GGA-PBEsol gives CdAlBiS (space group R3m) a bulk modulus of 48 GPa.